Q: What does PBEsol give for Pb4SnTe5 [I4/mmm]?
A: The lowest optical phonon at the zone centre (negative if imaginary) is 18.42 cm⁻¹.

Q: What does SevenNet-0 (machine-learned potential) give for barium strontium bismuth oxide (Ba3SrBi2O9) [P-3m1]?
A: The lowest optical phonon at the zone centre (negative if imaginary) is -113.7 cm⁻¹.

Q: What does PBE+D3(BJ) give for β-tin?
A: The lowest optical phonon at the zone centre (negative if imaginary) is 44.28 cm⁻¹.

Q: What does LDA give for GaInAsSb [Pmm2]?
A: The lowest optical phonon at the zone centre (negative if imaginary) is 46.59 cm⁻¹.

Task: estimate the LDA result for ordered Ga0.5Al0.5Ru [Fm-3m].
Answer: lowest optical phonon at the zone centre (negative if imaginary) 177.5 cm⁻¹

Q: What does PBE give for B2AsSb [P3m1] ((0001) biaxial strain, ε = -1.6%)?
A: The lowest optical phonon at the zone centre (negative if imaginary) is 108.4 cm⁻¹.

Task: estimate the PBE result for sodium lithium fluoride (Na2LiF3) [P-3m1] ((0001) biaxial strain, ε = +1%).
Answer: lowest optical phonon at the zone centre (negative if imaginary) 103.5 cm⁻¹

Task: estimate the PBEsol result for K2MnCoF6 [P4/mmm] (remark: not the ground state).
Answer: lowest optical phonon at the zone centre (negative if imaginary) 79.14 cm⁻¹